First-principles data

At the optPBE-vdW level, MgScPtCu (F-43m) shows a lowest zone-center optical phonon frequency (negative if imaginary) of 89.94 1/cm.
At the WC level, Sr₄SeTe₃ (Cmmm) shows a formation enthalpy of -1.81 eV/atom.